Simulation summary

tetragonal CaCo2SiSb (I4mm, tetragonal) was studied in PBEsol, where its V/N equals 17 Å^3/atom.
cubic RuAuZn2 (Fm-3m, cubic) was studied in rMS-RPBEl, where its V/N equals 14 Å^3/atom.